DFT results

Within r²SCAN, Nb2CP (P63/mmc) is found to have a maximum phonon frequency of 611 cm^-1, a mean phonon frequency of 321 cm^-1, a Debye temperature from the mean phonon frequency of 615 K, a largest phonon DOS gap of 120 cm^-1, a zero-point vibrational energy of 59.6 meV atom⁻¹ and a constant-volume specific heat (Cv, 298 K) of 0.351 J g⁻¹ K⁻¹.
Au3VSe4 (P-43m) was studied in r2SCAN+rVV10 and r2SCAN, where its mean longitudinal optical phonon energy equals 14 meV.
Within r2SCAN+rVV10, K4HgAs2 (R-3m) is found to have a constant-volume specific heat (Cv, 298 K) of 0.336 J g⁻¹ K⁻¹.
TaO(PO4) (Pnma) was studied in r²SCAN (remark: has imaginary modes), where its phonon ω_min (imaginary modes negative) equals -52 cm^-1, its maximum phonon frequency equals 1254 cm^-1 and its frequency of the highest longitudinal optical (LO) mode at the Γ point equals 1251 cm^-1.